| formula | space group | method | formation energy [eV per atom] |
|---|---|---|---|
| orthorhombic InGaN2 | No. 33 | DFT (r2SCAN) | -0.36 |